Computed values

According to RPBE, As diffusion along the Σ11 (113)[1-10] symmetric tilt grain boundary in fcc Ir (remark: the same calculation in r2SCAN missed its lab check) has an excess energy of As on a substitutional site over the most favorable As configuration there of 0.00 eV and an energy of the As–vacancy pair on the Ir lattice sites above the As ground-state configuration there of 0.69 eV.